subsurface interstitial P in stepped Ru(10-15) (energetically most favourable site 2.15–4.3 Å into the slab, at 1.0 P atoms per square nanometre) was studied in rev-vdW-DF2 (remark: metastable, as a structure with a displaced host atom lies over 1 eV lower), where its height of the phosphorus atom over the uppermost atoms of the pristine surface equals -4.18 angstrom, its P–Ru nearest-neighbour distance equals 2.12 angstrom and its QTAIM charge of P equals 0.20 e.
Within rev-vdW-DF2, the transition state for diffusion of P into the Si-terminated TaSi2(10-12) surface (1.0 P atoms/nm², between its most stable site up to 2.15 Å deep and that 2.15 to 4.3 Å deep) (remark: the saddle leads to a state with a displaced host atom) is found to have a height of the phosphorus atom over the uppermost atoms of the pristine surface of -3.81 angstrom, a P–Si nearest-neighbour distance of 2.16 angstrom, a P–Ta nearest-neighbour distance of 2.28 angstrom and a QTAIM charge of P of -1.38 e.